According to r2SCAN-L, BaAg2InSn (Imm2) (remark: doubtful: it includes the strain energy of another functional's geometry) has a ΔH_f of -0.35 eV/atom.